We ran hybrid DFT (HSE06) on Al₄B₂N₂As₃P (space group P1) (external pressure of 5 GPa) and found that its computed electronic band gap is 0.8 eV.

We ran LDA (VWN) on Y2CoPt (space group P4/mmm) (on the lattice of Y2CoNi) and found that its density of electronic states g(E) within roughly 0.2 eV on either side of the Fermi level is 0.621 states/eV per atom, its average Fermi velocity is 4.636 10⁵ m/s, its spin polarization near EF is -11.07 % and its maximum local spin moment is 0.441 μB.